Computed values

DFT (r2SCAN) run on diamond cubic Si in Fd-3m, Te on Si's site, charge +2 finished: distance from Te to Si (the 4 nearest Si) = 2.62 Å, stretching force constant between Te and Si (the 4 nearest Si) = 4.4 eV/Å²